Computed values

VC in Fm-3m, cubic, V_C–F complex, F next to 6 V and 12 C by r2SCAN+rVV10 on rescaled r2SCAN geometries (remark: not checked against measurements; run without spin, though r2SCAN would give the crystal moments) => interstitial F–vacancy binding energy without zero-point correction (positive = attractive) 2.82 eV, E_b(F–vacancy) for interstitial F (positive = bound, incl. r²SCAN ZPE) 2.83 eV